{"formula": "Sc4MgSnC2", "sg": "P-6m2", "xc": "r2SCAN", "NN Sc–C separation [Å]": 2.28, "NN Sc–Sn separation [Å]": 3.16, "minimum Mg–Mg interatomic distance [Å]": 3.35}
{"formula": "Sc2TiZn", "sg": "P4/mmm", "xc": "r2SCAN", "NN Sc–Zn separation [Å]": 2.91, "NN Sc–Ti separation [Å]": 3.07}
{"formula": "Sc2ZrRh3Ge3", "sg": "Amm2", "xc": "r2SCAN", "NN Rh–Ge separation [Å]": 2.52, "NN Sc–Ge separation [Å]": 2.77, "NN Zr–Ge separation [Å]": 2.79}
{"formula": "Mn4HgBr8", "sg": "R-3m, No. 166", "xc": "r²SCAN+U+rVV10", "NN Mn–Br separation [Å]": 2.69, "NN Hg–Br separation [Å]": 3.68}
{"formula": "HSeF", "sg": "P1, No. 1", "xc": "r²SCAN+rVV10", "NN H–F separation [Å]": 0.99, "minimum Se–Se interatomic distance [Å]": 2.36}
{"formula": "Pb2MnAlO2(BO3)2", "sg": "P21/c", "xc": "r²SCAN+U", "NN B–O separation [Å]": 1.36, "NN Al–O separation [Å]": 1.85, "NN Mn–O separation [Å]": 1.88, "NN Pb–O separation [Å]": 2.34}
{"formula": "NiFeV2", "sg": "P4/mmm, No. 123", "xc": "r2SCAN", "NN V–Fe separation [Å]": 2.53, "NN V–Ni separation [Å]": 2.53}
{"formula": "Cu2Pd6La3", "sg": "Im-3m, No. 229", "xc": "r2SCAN", "NN Pd–Cu separation [Å]": 2.64, "NN La–Pd separation [Å]": 2.98}
{"formula": "Cu4Pd3Ti2", "sg": "C2/m, No. 12", "xc": "r2SCAN", "NN Ti–Pd separation [Å]": 2.55, "minimum Cu–Cu interatomic distance [Å]": 2.58}
{"formula": "UTl2RbCl8", "sg": "P2/m, No. 10", "xc": "r²SCAN+rVV10", "NN U–Cl separation [Å]": 2.50, "NN Tl–Cl separation [Å]": 2.89, "NN Rb–Cl separation [Å]": 3.32}
{"formula": "SbO2F", "sg": "C2/c, No. 15", "xc": "r2SCAN", "NN Sb–O separation [Å]": 1.92, "NN Sb–F separation [Å]": 2.07}
{"formula": "Pt2PdIn", "sg": "P4/mmm", "xc": "r2SCAN", "NN Pd–In separation [Å]": 2.82, "minimum Pt–Pt interatomic distance [Å]": 2.82}
{"formula": "ScPd6Si4", "sg": "P-6m2", "xc": "r2SCAN", "NN Pd–Si separation [Å]": 2.37, "NN Sc–Si separation [Å]": 2.97}
{"formula": "In2Y4O", "sg": "I4/mmm, No. 139", "xc": "r2SCAN", "NN Y–O separation [Å]": 2.32, "NN Y–In separation [Å]": 3.17}
{"formula": "ScZrRu2", "sg": "P4/mmm", "xc": "r2SCAN", "NN Zr–Ru separation [Å]": 2.78, "NN Sc–Ru separation [Å]": 2.81}
{"formula": "Pu3PrNa4S8", "sg": "R-3m, No. 166", "xc": "r2SCAN", "NN Pu–S separation [Å]": 2.81, "NN Pr–S separation [Å]": 2.86, "NN Na–S separation [Å]": 2.92}
{"formula": "USrK2Te4", "sg": "P2/m, No. 10", "xc": "r²SCAN+rVV10", "NN U–Te separation [Å]": 3.04, "NN Sr–Te separation [Å]": 3.29, "NN K–Te separation [Å]": 3.43}
{"formula": "ScZn11Al", "sg": "C2/m", "xc": "r2SCAN", "minimum Zn–Zn interatomic distance [Å]": 2.52, "NN Zn–Al separation [Å]": 2.56, "NN Sc–Zn separation [Å]": 3.04}
{"formula": "Li2PbZnO4", "sg": "P2/m", "xc": "r2SCAN", "NN Pb–O separation [Å]": 2.12, "NN Li–O separation [Å]": 2.15, "NN Zn–O separation [Å]": 2.15}
{"formula": "Mo2WTa2Si3", "sg": "Ibam, No. 72", "xc": "r2SCAN", "minimum Si–Si interatomic distance [Å]": 2.51, "minimum W–W interatomic distance [Å]": 2.51, "NN Mo–Si separation [Å]": 2.58, "NN Ta–Si separation [Å]": 2.58}
{"formula": "Tl2PrNdS4", "sg": "P2/m", "xc": "r²SCAN+rVV10", "NN Nd–S separation [Å]": 2.85, "NN Pr–S separation [Å]": 2.87, "NN Tl–S separation [Å]": 3.23}
{"formula": "C11H23FeN2SSi2", "sg": "P-1, No. 2", "xc": "r²SCAN+rVV10", "NN H–C separation [Å]": 1.08, "NN N–C separation [Å]": 1.34, "NN N–Si separation [Å]": 1.74, "NN N–Fe separation [Å]": 1.92, "NN Fe–S separation [Å]": 2.20}
{"formula": "SnCuPdY", "sg": "F-43m, No. 216", "xc": "r2SCAN", "NN Pd–Sn separation [Å]": 2.89, "NN Y–Cu separation [Å]": 2.89, "NN Y–Pd separation [Å]": 2.89}
{"formula": "GaZn2Mg3Y3", "sg": "P-62m, No. 189", "xc": "r2SCAN", "NN Mg–Ga separation [Å]": 2.81, "NN Mg–Zn separation [Å]": 2.86, "NN Y–Ga separation [Å]": 3.07}
{"formula": "OsBiCaO6", "sg": "P-31c, No. 163", "xc": "r2SCAN", "NN Os–O separation [Å]": 1.90, "NN Bi–O separation [Å]": 2.26, "NN Ca–O separation [Å]": 2.38}
{"formula": "BaRbPS4", "sg": "Pnma, No. 62", "xc": "r²SCAN+rVV10", "NN P–S separation [Å]": 2.04, "NN Ba–S separation [Å]": 3.13, "NN Rb–S separation [Å]": 3.43}
{"formula": "IrNi3", "sg": "Imm2, No. 44", "xc": "r2SCAN", "minimum Ni–Ni interatomic distance [Å]": 2.52, "NN Ni–Ir separation [Å]": 2.53}
{"formula": "PuLiFr2Br6", "sg": "Fm-3m, No. 225", "xc": "r²SCAN+rVV10", "NN Li–Br separation [Å]": 2.72, "NN Pu–Br separation [Å]": 2.85, "NN Fr–Br separation [Å]": 3.94}
{"formula": "CaYMo2O8", "sg": "I-4", "xc": "r²SCAN+U", "NN Mo–O separation [Å]": 1.78, "NN Y–O separation [Å]": 2.30, "NN Ca–O separation [Å]": 2.42}
{"formula": "Zn2Lu", "sg": "Imma, No. 74", "xc": "r2SCAN", "minimum Zn–Zn interatomic distance [Å]": 2.51, "NN Lu–Zn separation [Å]": 2.98}
{"formula": "SnSrBaBr6", "sg": "P42nm, No. 102", "xc": "r²SCAN+rVV10", "NN Sn–Br separation [Å]": 2.97, "NN Sr–Br separation [Å]": 3.03, "NN Ba–Br separation [Å]": 3.16}
{"formula": "Ir2Sr3C", "sg": "C2/c, No. 15", "xc": "r2SCAN", "NN Ir–C separation [Å]": 1.89, "NN Sr–C separation [Å]": 2.84}